According to hybrid DFT (HSE06), Ba₃Er₂O₆ (R3̄c, no. 167) has a formation enthalpy of -3.1 eV per atom.
At the DFT (r2SCAN) level, BaCoO₃ (R3̄m, no. 166) shows a formation enthalpy of -2.0 eV per atom.
According to DFT (PBE), Mn₄Co₅Sn (R3̄m, no. 166) has a formation enthalpy of 0.0 eV per atom.
According to DFT (r2SCAN), Ag₂CdGeS₄ (I4̄2m, no. 121) has a formation enthalpy of -0.4 eV per atom.
At the DFT (r2SCAN) level, CrIrO₄ (Pmmm, no. 47) shows a formation enthalpy of -1.6 eV per atom.
In experiments on SeO2 (P42/mbc), the formation enthalpy is -53.9 kcal/mol (298 K). At the r2SCAN+rVV10 level, SeO₂ (Pbcm, no. 57) shows a formation enthalpy of -0.7 eV per atom.
According to r2SCAN+U, Mg₂FeSnO₆ (R3, no. 146) has a formation enthalpy of -2.2 eV per atom.
At the DFT (r2SCAN) level, Rb2TlHgF6 (Fm-3m) shows a formation enthalpy of -2.2 eV per atom.
At the r2SCAN+rVV10 level, BaSnS₂ (P2₁/c, no. 14) shows a formation enthalpy of -1.4 eV per atom.
At the DFT (PBE) level, KBa₄Bi₃O (I4/mcm, no. 140) shows a formation enthalpy of -1.3 eV per atom.
According to DFT (r2SCAN), TlCu₂VS₄ (P2, no. 3) has a formation enthalpy of -0.7 eV per atom.
Experimentally, PbO (Pbcm) has a formation enthalpy of -218.1 kJ/mol (massicot, 298.15 K). According to r2SCAN+rVV10, β-PbO (Pbcm) has a formation enthalpy of -1.3 eV per atom.
At the r2SCAN+U level, MnFeF₅ (Ima2, no. 46) shows a formation enthalpy of -2.7 eV per atom.
According to DFT (r2SCAN), AlRhSe₃ (Pna2₁, no. 33) has a formation enthalpy of -0.7 eV per atom.
In the lab, P3N5 (phase not stated) shows a formation enthalpy of -0.387 eV/atom (298 K). According to DFT (r2SCAN), γ-P₃N₅ (Imm2, no. 44) has a formation enthalpy of -0.2 eV per atom.
According to DFT (r2SCAN), Tm4Y2S9 (P-1) has a formation enthalpy of -2.4 eV per atom.
At the DFT (r2SCAN) level, MnPdGa₄ (P4₂/mmc, no. 131) shows a formation enthalpy of -0.3 eV per atom.
In the lab, LaAl2 (Fd-3m) shows a formation enthalpy of -36.1 kcal/mol (298 K). At the DFT (r2SCAN) level, LaAl₂ (I4₁/amd, no. 141) shows a formation enthalpy of -0.5 eV per atom.
According to DFT (r2SCAN), Sc3Zr3N2S4 (P-6m2) has a formation enthalpy of -2.0 eV per atom.
At the DFT (r2SCAN) level, LiScRhBi (F-43m) shows a formation enthalpy of -0.7 eV per atom.
At the r2SCAN+rVV10 level, Li₂MnTe₂ (P3̄m1, no. 164) shows a formation enthalpy of -0.9 eV per atom.
According to DFT (PBEsol), Ca₂MnCoH₈ (Amm2, no. 38) has a formation enthalpy of -0.4 eV per atom.
According to DFT (r2SCAN), Na₃Y₃Te₂Se₄ (R3m, no. 160) has a formation enthalpy of -1.8 eV per atom.
At the r2SCAN+rVV10 level, BaMgAs₂S₅ (C2, no. 5) shows a formation enthalpy of -1.0 eV per atom.